cubic CmPd₃ (1 1 1) (Pm-3m) (9.4 Å thin film) was studied in v2-sregTM (remark: not the ground state), where its net moment equals 1.77 μB/atom.
monoclinic Co₄Ni₄CuRu₅ (Pm) was studied in HSE06 (remark: doubtful: it includes the strain energy of another functional's geometry), where its energy of formation equals 0.11 eV/atom.
hexagonal Ni₃ZnSi₂ (P6/mmm) was studied in r2SCAN, where its density of states within about 0.4 eV of the Fermi level equals 0.397 states/eV per atom.
Within PBEsol, the neutral Sb vacancy in tetragonal Ni₉Si₂Sb (P4/mmm) (48-atom supercell) is found to have a density of states within about 0.4 eV of the Fermi level of 0.800 states/eV per atom.
triclinic Cd₄AtCl₇ (P1) was studied in PBEsol, where its density equals 3.734 g/cm³, its mean distance to the nearest neighbour equals 2.498 Å, its lattice constant a equals 6.885 Å, its lattice constant b equals 7.134 Å, its lattice constant c equals 8.506 Å and its mean distance from At to its 2 nearest neighbours equals 2.817 Å.
Within mBEEF, rhombohedral MgRh₂BiO₆ (R3) is found to have a density of states within about 0.4 eV of the Fermi level of 0.266 states/eV per atom.
Within r2SCAN, Ti8AlS9 (R3m) (far pair) (remark: doubtful: the cell, or its vacuum, may be too small for this result) is found to have an interaction energy of the pair (negative for attraction) of -0.010 eV.
orthorhombic V₆CrRu₅ (Immm) was studied in LDA, where its density of states within about 0.4 eV of the Fermi level equals 1.193 states/eV per atom.
Within HISS, the (110) surface of TiTaMo2 (P4mm) (11.1 Å film) is found to have a computed band gap of 0.00 eV.
Within r2SCAN, the neutral B vacancy in monoclinic Ba₂SrB₂O₆ (C2/m) (33-atom supercell) is found to have a mean outward shift of the defect site's first shell of neighbours of -0.066 Å and a largest shift of a host atom of 0.252 Å.
Ag at the Cu position in monoclinic Hf₃Cu₂Al₇ (C2/m) (substituted fraction x = 1/6) was studied in PBEsol, where its density of states within about 0.4 eV of the Fermi level equals 0.360 states/eV per atom.
Within LDA, a neutral Ti vacancy (site 2 of 3) in Rb2Ti6O13 (C2/m) (42-atom cell) is found to have a net spin moment of the cell of 4 μB and a largest spin moment on one atom of 1.441 μB.
Within r2SCAN, the neutral Na vacancy (site 3 of 3) in rhombohedral Na₅H₄F (R-3m) (30-atom supercell) is found to have a mean outward shift of the defect site's first shell of neighbours of 0.172 Å and a largest shift of a host atom of 0.179 Å.
tetragonal TiTa (1 0 0) (P4/nmm) (11.4 Å thin film) was studied in r2SCAN+SOC, where its density of states within about 0.2 eV of the Fermi level equals 1.490 states/eV per atom.
Within HSE06, SbAuF6 (Immm) is found to have a computed band gap of 1.25 eV.
monoclinic YCu₆Ga₆ (C2/m) was studied in vdW-DF-cx, where its density of states within about 0.4 eV of the Fermi level equals 0.263 states/eV per atom.
monoclinic Nb₃Mo₂CrN₆ (C2/m) was studied in r2SCAN (remark: not the ground state; doubtful), where its computed band gap equals 0.00 eV.
monoclinic trivanadium tetrasulfide (C2/m) was studied in PBEsol, where its energy of formation equals -1.12 eV/atom.
trigonal Co₄NiCu (11-20) (P3m1) (3.7 Å thin film) was studied in vdW-DF, where its density of states within about 0.2 eV of the Fermi level equals 1.265 states/eV per atom, its spin polarisation near the Fermi level equals -72.93 % and its largest spin moment on one atom equals 1.932 μB.
Within HSE06, monoclinic Ti₃MoC₄ (0 1 0) (C2/m) (4.6 Å thin film) is found to have a computed band gap of 0.00 eV.
Within PBEsol, Ni8Cu3 (C2/m) is found to have a density of states within about 0.4 eV of the Fermi level of 1.419 states/eV per atom, a spin polarisation near the Fermi level of -48.58 % and a largest spin moment on one atom of 0.609 μB.
hexagonal Ti₂Ge (10-10) (P-62m) (6.0 Å thin film) was studied in LDA (remark: doubtful: it includes the strain energy of another functional's geometry), where its surface energy equals 2.60 J/m2.
Within r2SCAN, Hg at the Bi position in eulytine (bismuth orthosilicate) (substituted fraction x = 1/8) is found to have a net spin moment of the cell of 1 μB and a largest spin moment on one atom of 0.073 μB.
Within HSE06, the neutral Pt vacancy (site 4 of 4) in tetragonal Pt₉AuCu₂ (P4/mmm) (48-atom supercell) is found to have a density of states within about 0.4 eV of the Fermi level of 0.604 states/eV per atom.
Within PBEsol, tetragonal Sc₅Sb₄S (1 0 0) (I4/mmm) (4.0 Å thin film) is found to have a density of states within about 0.2 eV of the Fermi level of 0.428 states/eV per atom.
A neutral N vacancy (site 5 of 8) in Y4Sc3InN8 (R3m) (48-atom cell) was studied in HSE06, where its computed widest gap near the Fermi level equals 0.992 eV and its computed gap between filled and empty levels equals 0.000 eV.
Within r2SCAN, MgCd2HgTe4 (I-4) is found to have a lattice constant a of 6.569 Å and a lattice constant c of 12.97 Å.
Within r2SCAN, rhombohedral La₄Zn₃Ga (11-20) (R-3m) (10.4 Å thin film) is found to have a mean distance to the nearest neighbour of 3.154 Å, a distance between the film's outermost nuclei of 8.114 Å and a shortest distance between two atoms of 3.082 Å.
Within MS-B86bl, the (010) surface of Ti2CrCN2 (Immm) (8.3 Å film) is found to have a work function of 3.29 eV.
monoclinic TaSiC₂ (0 1 0) (Cm) (8.1 Å thin film) was studied in HSE06, where its computed band gap equals 0.00 eV.
Within PBEsol, a neutral Y vacancy (next to 8 Mg and 6 Y) in Mg2Y3Sc (P4/mmm) (54-atom cell, from the pure elements) is found to have a defect formation energy of 1.56 eV.
A (110) film of ZrTiPd2 (about 13 Å thick (on the ordered crystal's own axes), with Ni for the outermost Pd) was studied in HSE06, where its work function equals 3.60 eV.